First-principles data

Crystal & Case & Theory & Remark & Binding energy (positive if bound) relative to a free H atom and a free F atom (charge +1 before and after) [eV] & Binding energy (positive if bound) relative to a free H atom and a free F atom (charge 0 before and after) [eV] \\
\hline
O vacancy plus added H and F near the interface between amorphous Al$_{2}$O$_{3}$ and the amorphous InGaZnO$_{4}$ beneath it & in the amorphous Al$_{2}$O$_{3}$, 5.1 Å away from interface 1 & r2SCAN & one site in one model; not checked against measurements & 7.26 & 9.11 \\